DFT results

ZrSi2 (space group Cmcm) by r²SCAN+rVV10 => crystal density 4.90 g/cm^3, energy relative to the most stable decomposition products -15 meV atom⁻¹, crystal binding energy relative to isolated atoms 5.89 eV per atom, N(E_F) 0.21 per eV per atom [measured: density 4.878 g/cm³ (C49, X-ray)]
C15 Laves phase BaPd2 (space group Fd-3m) by PBE => crystal density 8.82 g/cm^3, energy relative to the most stable decomposition products -154 meV atom⁻¹, crystal binding energy relative to isolated atoms 3.71 eV per atom, N(E_F) 0.24 per eV per atom